First-principles data

BN (P-6m2), S substituting for N (site 1 of 2), 1 in 18 by rev-vdW-DF2 (remark: doubtful: the cell's symmetry or starting geometry may have kept it from a lower structure) -> maximum atom-resolved spin moment 0.092 μ_B
rhombohedral AgCrS2 (R3m, #160), (11-20)-oriented surface, 7.1 Å thick film by r²SCAN -> maximum atom-resolved spin moment 3.076 μ_B
BiMn2SbO6 (R3) by GGA-PBE -> maximum atom-resolved spin moment 3.748 μ_B
Li2GaAlO4 (C2221), Ti substituting for Al, 25% Ti by GGA-PBEsol -> maximum atom-resolved spin moment 0.442 μ_B
ZrO2 (P42/nmc), neutral Zr vacancy, 24-atom cell by r2SCAN+rVV10 -> maximum atom-resolved spin moment 0.770 μ_B
MnVO4 (Cmmm) by HSEsol -> maximum atom-resolved spin moment 2.728 μ_B
monoclinic ordered TiCl1.5I1.5 (Pm, #6) by r²SCAN -> maximum atom-resolved spin moment 0.004 μ_B
monoclinic ordered Ge0.75Si0.25O2 (C2/m, #12), substitutional Bi impurity at the Ge site (site 1 of 2), 1/9 substitution by GGA-PBE -> maximum atom-resolved spin moment 0.195 μ_B
rhombohedral BiFeO3 (R3c, #161) by GGA-PBE -> maximum atom-resolved spin moment 3.885 μ_B [measured: ordered moment 3.8 μB (for Fe, approximate)]
GaAlBAs3 (P3m1), neutral Ga vacancy, 24-atom cell by r²SCAN -> maximum atom-resolved spin moment 0.246 μ_B
MnBi2Te4, sheet by r²SCAN -> maximum atom-resolved spin moment 4.396 μ_B
hexagonal WMoS2Se2 (P-6m2, #187), neutral W monovacancy, 24 atoms/cell by GGA-PBE -> maximum atom-resolved spin moment 0.000 μ_B
Bi2LaFeO6 (R3) by WC -> maximum atom-resolved spin moment 3.687 μ_B
NiAs-type CrTe (P63/mmc, #194), (11-20)-oriented surface, 4.0 Å thick film by GGA-PBE -> maximum atom-resolved spin moment 4.367 μ_B
FePS3, nanosheet by RPBE -> maximum atom-resolved spin moment 2.900 μ_B
Mn2SbPSe6, sheet by PW91 -> maximum atom-resolved spin moment 3.678 μ_B
V2F3Br3, sheet by GGA-PBE -> maximum atom-resolved spin moment 1.609 μ_B
galaxite (MnAl2O4) by AM05 -> maximum atom-resolved spin moment 4.327 μ_B [measured: ordered moment 3.7 μB (spinel, for Mn, neutron diffraction)]
Li2VAlO4 (P2/m) by PBE+U -> maximum atom-resolved spin moment 1.831 μ_B
Ge3Si3N8 (R3), Al substituting for Ge, 1 in 6 by LDA -> maximum atom-resolved spin moment 0.046 μ_B
rhombohedral MnS (R-3m, #166) by LAK -> maximum atom-resolved spin moment 4.361 μ_B [measured: MnS (α, Fm-3m): ordered moment 5 μB (for Mn, low temperature, neutron diffraction)]
trigonal ZrPCl (P3m1, #156), neutral native Zr interstitial, 27-atom supercell at +0.8% (0001) epitaxial strain by LDA -> maximum atom-resolved spin moment 0.000 μ_B
monoclinic Mg4CdCuO6 (P2/m, #10) by LDA -> maximum atom-resolved spin moment 0.551 μ_B
tetragonal GdVO4 (I41/amd, #141) by GGA-PBE -> maximum atom-resolved spin moment 6.778 μ_B